Compound & Space group & Functional & Average volume per atom [A^3/atom] \\
\hline
NiPd3SiGe3 & Pm, #6 & PBEsol & 14.9 \\